DFT results

compound; space group; functional; result
InI2; #52; HSE06; ΔEf -0.62 eV per atom
Al2Ru3Sc; #164; PBEsol; "volumetric mass density 7.90 g cm⁻³; energy relative to competing phases 4 meV atom⁻¹; D(EF) 0.82 per eV per atom"